Cs₄Mg₂Cd₂SbAs₃ in Fmm2, #42 by PET-OMat-S (machine-learned potential) => transverse speed of sound in a polycrystal 1.568 km/s, elastic Debye temperature 159.2 K
PbGe₂F₆ in C2/m, #12, (010) surface, 13.9 Å thick film by PBEsol => surface energy 0.03 J/m2